## amorphous In-Zn oxide (In:Zn = 5:1), O atom (bonded to 4 In at 2.10 to 2.46 Å), defect-free, quenched sample 6
HSE06 on r²SCAN geometries results
remark: such values missed their lab check; a learned potential made the glass
¹⁷O C_Q: 4.22 MHz

## bond scission SiH2Cl2* → SiH2Cl* + Cl* on Ru/Si-terminated CsCl-structure RuSi(110) bearing 6.2 coadsorbed CO per nm², slab cell with a surface area of 0.97 nm²
optB88-vdW//rev-vdW-DF2 results
remark: not checked against measurements; the surface itself rearranges
reaction energy with each species adsorbed separately: -0.11 eV

## F-precovered Mo(321) (10.8 F per nm²) with adsorbed Al(CH3)3, slab cell with a surface area of 1.11 nm²
r²SCAN+rVV10//rev-vdW-DF2 results
remark: the same calculation in rev-vdW-DF2 missed its lab check on clean surfaces; a pose with a barely broken bond is lower; an adsorbed state may be short-lived; it may split as it lands
energy of adsorption (negative = exothermic): -0.80 eV

## m-hafnium(IV) oxide, complex formed by the O vacancy and a substitutional Ba impurity at the Hf site (VO–BaHf), 3-fold Hf-coordinated O site, mean distance 2.08 Å, total magnetic moment 0 μB for q = 0 and 1 μB for q = -1
r2SCAN meta-GGA results
remark: the host also self-traps holes; such barriers missed their lab check, and real ones can be far lower
height of the crossing point above the initial-state minimum in the configuration coordinate diagram, hole capture at q = -1: 1.97 eV